DFT results

[ωB97M-V/SMD//B3LYP-D4 with 12 explicit outer waters] aqueous deprotonation C4H3O4⁻ → C4H2O4²⁻ + H⁺, ligand, in any protonation state: maleate (remark: the method's mean absolute error on like measurements is 1.1 log units): acid dissociation constant (pKa) at 25 °C = 4.6, standard reaction free energy ΔG° at 25 °C = 26.5 kJ/mol
[ωB97M-V/SMD//B3LYP-D4 with 12 explicit outer waters] aqueous deprotonation step [Pt(OH)3(H2O)]⁻ → [Pt(OH)4]²⁻ + H⁺ (remark: this method missed its lab check; the method's mean absolute error on like measurements is 1.6 log units): acid dissociation constant (pKa) at 25 °C = 9.8, standard reaction free energy ΔG° at 25 °C = 55.7 kJ/mol
[LC-ωPBE-D3(BJ)/SMD//B3LYP-D4 with no outer waters and a literature proton hydration energy] [Cu(OH)2(H2O)3] = [Cu(OH)3(H2O)]⁻ + H2O + H⁺ in water (remark: the same calculation in ωB97M-V/SMD missed its lab check; the method's mean absolute error on like measurements is 4.1 log units): acid dissociation constant (pKa) at 25 °C = 11.3
[DLPNO-CCSD(T)/CBS//B3LYP-D4 plus ωB97M-V/SMD solvation with no outer waters and a literature proton hydration energy] aqueous deprotonation step [Cd(OH)3(H2O)]⁻ → [Cd(OH)4]²⁻ + H⁺ (remark: the same calculation in ωB97M-V/SMD missed its lab check; the method's mean absolute error on like measurements is 4.4 log units; a structure keeps a stray imaginary mode): acid dissociation constant (pKa) at 25 °C = 18.7